First-principles data

Crystal	Space group	Case	Theory	Remark	Result	measured
Mn5Co2	C2/c	-	MEAM (force field)	-	volume 12 Å³/atom	-
MgPb4S2Se3	Cm	Sb substituting for Pb (site 4 of 4), 1-in-12 replacement	HSE06	-	substitution energy 1.7 eV	-
Fe3Al2	Fdd2	(010) surface, 12.3 Å film	HSE06	doubtful: it includes the strain energy of another functional's geometry	surface energy 1.8 J/m2	-
ThFe2Ge2	I4/mmm	-	PBEsol	-	lattice constant a 4.074 Å; lattice constant c 9.737 Å	a = 4.102, c = 10.166 Å (ThCr2Si2 type, powder, X-ray diffraction)
Ni2Cu13	P-1	(100) surface, 8.1 Å film	vdW-DF2	-	density of states within about 0.2 eV of the Fermi level 0.429 states/eV per atom	-
BaHfAs2	R-3m	(11-20) surface, thickness t = 10.0 Å	PBEsol	-	density of states within about 0.2 eV of the Fermi level 0.310 states/eV per atom	-
RbLiCd3O4	Cm	neutral Li antisite on the Cd site (site 3 of 3), 27-atom host supercell, chemical potentials taken from the elemental phases	r2SCAN	doubtful	formation energy 0.3 eV	-
Co5Pd3	R3m	(11-20) surface, thickness t = 3.9 Å	r2SCAN+rVV10	-	work function 4.5 eV	-